Computed values

compound, space group, method, ΔH_f [eV/atom], lab value
Cu5CoSc6O13, P3m1, r²SCAN+U, -2.63, -
Hg1 Pb1 Sr1, "P6_3mc, No. 186", r2SCAN, -0.59, -
Cr1 Ge1 Y6, "C2/m, No. 12", r2SCAN, -0.23, -
In5Ge3, P-3m1, r2SCAN, 0.01, -
Ba2Fe3O7, P-421m, r2SCAN, -2.15, -
Zn3AlCrN4, P21/c, r²SCAN+rVV10, -0.55, -
Al1 Ba1 Ni1 Si2, "R-3m, No. 166", r2SCAN, -0.53, -
Be1 O5 Zn4, "Cmc2_1, No. 36", r2SCAN, -1.88, -
Cu1 Mn3 O4, "C2/m, No. 12", r²SCAN+U, -1.70, -
Ga2 N4 W1, "P3m1, No. 156", r2SCAN, -0.36, -
Mn2 Te5 Y2, "Cm, No. 8", r²SCAN+rVV10, -1.17, -
Co1 Rh1 Te6 Zr1, "C2/m, No. 12", r²SCAN+rVV10, -0.53, -
BaFeZnAs2, P4/nmm, r2SCAN, -0.75, -
CsCl-type HfN, -, r2SCAN, -0.86, "HfN (B1, Fm-3m): formation enthalpy -88.2 kcal/mol (298 K)"
Mn1 S6 Si1 W1, "P1, No. 1", r²SCAN+rVV10, -0.67, -
Co1 Mn2 O5, "Cmcm, No. 63", r²SCAN+U, -1.51, -